Computed values

formula & case & theory & remark & mean initial-state Ti 2p binding-energy shift (relative to the mean line inside the electrode) [eV] & lowest initial-state Ti 2p binding-energy shift (relative to the mean line inside the electrode) [eV] & highest initial-state Ti 2p binding-energy shift (relative to the mean line inside the electrode) [eV] \\
\hline
monoclinic HfO2(001) sandwiched between TiN(111) electrodes & model's 3 Ti atoms bonded to three N and three O in the electrode in a stack & PBEsol on r2SCAN geometries & atoms' shifts narrowly missed their lab check; one small model of the interface & 0.01 & -0.03 & 0.03 \\